{"compound": "zinc blende GaP", "space_group": "No. 216", "system": "interstitial Si (Si_i) diffusion, path: the lowest for long-range travel, charge 0", "method": "DFT-r2SCAN", "remark": "a rival form or path lies close; it may have changed its form; not checked against measurements", "E_m at +2% biaxial (001) in-plane strain, most favourable orientation [eV]": 1.082}